First-principles data

[GGA-PBEsol] In3GaO6 (R3), +1.5% biaxial strain in the (0001) plane: relative change in the (0001) interplanar spacing = -1.444 %
[GGA-PBEsol] InGaAsSb (P3m1), +3% shear strain between [0001] and [1-100]: lowest ω_opt(Γ) (< 0 if imaginary) = 37.47 cm-1
[GGA-PBE] B2 rhodium aluminide: bulk modulus B_0 = 192 GPa
[GGA-PBEsol] AgInW2O8 (silver indium tungstate) (P2): formation energy per atom = -1.83 eV per atom
[PBE+D3(BJ)] InAlAsBi (Pmm2) (remark: doubtful): G_VRH = 23.89 GPa, E_Hill = 61.56 GPa, Hill-averaged Poisson ratio = 0.288, polycrystalline longitudinal sound velocity = 3.702 km s⁻¹, v_t (polycrystal) = 2.018 km s⁻¹, Debye temperature from elastic constants = 215.4 K
[PBE+D3(BJ)] ordered Sb2S0.5Te2.5 (Pm), +3% [001] uniaxial strain, lateral dimensions fixed: mean NN distance = 2.914 Å, smallest first-neighbour distance of tellurium = 2.971 Å, distance from Te to its farthest first-shell neighbor = 3.230 Å
[LDA] MoSTe, isolated sheet, biaxial strain ε_∥ = +3% (remark: without LO-TO splitting): maximum zone-center phonon frequency (no LO-TO splitting) = 404 cm-1
[LDA] Al2Cu2SSe3 (C2): ρ_calc = 4.681 g/cm3, mean NN distance = 2.297 Å, unit-cell parameter a = 12.08 Å, unit cell dimension b = 5.429 Å, unit-cell parameter c = 5.438 Å, angle between the a and c axes of the conventional cell = 116.4 deg
[LDA] Hg3Cd3BeS7 (R3m): volume per atom = 22.9 A^3/atom
[GGA-PBEsol] 4H-silicon carbide (P63mc), +1% (11-20) biaxial strain: electron effective mass = 0.35 mₑ [experimental value: unstrained SiC (4H, P63mc): electron mass 0.36 m_e (conductivity)]
[LDA] ordered Si0.5Ge0.5 (P-6m2): volume per atom = 21.1 A^3/atom
[GGA-PBEsol] W3Ti2HfN6 (P3m1): formation energy per atom = -1.04 eV per atom